Calculated properties

r²SCAN predicts that LaYPtCu (Amm2) has a compression modulus of 78 GPa. r²SCAN predicts that Gd2TcGa6 (#225) has a real part ε1 of the complex permittivity for 633 nm light of 10 and an imaginary permittivity ε″ at 633 nm of 18. r²SCAN gives Sr4InBi (#59) a Sr 4d PDOS at EF (states/eV/Sr atom) of 0.10, an In 5s PDOS at EF (states/eV/In atom) of 0.004, an In 5p PDOS at EF (states/eV/In atom) of 0.13, a Bi 6s PDOS at EF (states/eV/Bi atom) of 0.004 and a Bi 6p PDOS at EF (states/eV/Bi atom) of 0.033. r2SCAN+rVV10 gives SrMgSbI (R-3m) a me* in the ab plane of 0.27 m0 and an electron effective mass along c of 2.2 m0. r²SCAN gives Ba3Ag2Sn7 (#65) a g(EF) of 0.43 per eV per atom. r²SCAN gives SrCuZn3 (#63) a shear modulus G of 18.7 GPa, a Young's modulus of elasticity of 50.9 GPa, a Poisson's ratio ν of 0.36, a density ρ of 5.94 g/cc, a bulk modulus of 59.1 GPa and an AU of 1.8. r2SCAN + spin-orbit coupling predicts that C14H8MnN8 (#15) has a MAE density of 0.011 MJ/m³ and an E_MCA of 0.025 meV per magnetic atom. r2SCAN+U predicts that Rb6NpO6 (#148) has a shortest Np–O bond length of 2.10 angstrom and a shortest Rb–O bond length of 2.73 angstrom. r2SCAN+U gives RaFeRuO6 (#149) a computed direct band gap of 0.38 eV and a computed Eg (with SOC) of 0.31 eV. r2SCAN+rVV10 shifted to the HSE06 gap gives ZrSnSe3 (#62) a computed offset of the absorption onset above the band gap of 0.21 eV, a lowest photon energy with direct absorption coefficient α_dir ≥ 10 μm⁻¹ of 2.06 eV, an absorption coefficient at 589 nm from direct transitions of 13 per μm and a theoretical maximum power conversion efficiency of a 0.5 μm thick solar cell from direct absorption of 25.7 %. r2SCAN+rVV10 gives ZnSn2Bi (#160) an imaginary part of the dielectric constant due to interband transitions at 0.5 eV of 179, an imaginary part of the dielectric constant due to interband transitions at 0.75 eV of 101, an imaginary part of the dielectric constant due to interband transitions at 1 eV of 57, an imaginary part of the dielectric constant due to interband transitions at 1.25 eV of 35, an imaginary part of the dielectric constant due to interband transitions at 1.5 eV of 30 and an imaginary part of the dielectric constant due to interband transitions at 2 eV of 18. r²SCAN predicts that La2Rh6Sb (#12) has an imaginary part of the dielectric constant due to interband transitions at 3 eV of 11 and an imaginary part of the dielectric constant due to interband transitions at 5 eV of 9.7. GW (G0W0@HSE06) gives Ge3Te2Se (#59) a computed energy gap of 0.6 eV. r2SCAN shifted to the HSE06 gap predicts that Ba2B2O5 (P21/c) has a long-wavelength refractive index of 1.68, a high-frequency dielectric constant ε∞ of 2.83, a refractive index n (λ = 589 nm) of 1.70, a Δn (long-wavelength limit) of 0.040, a refractive-index anisotropy at 589 nm of 0.042 and an Abbe value of 57. r²SCAN predicts that HfTa3Co2 (#42) has a compression modulus of 210 GPa. r²SCAN gives CeZrGe2O8 (#119) a computed direct band gap of 2.28 eV.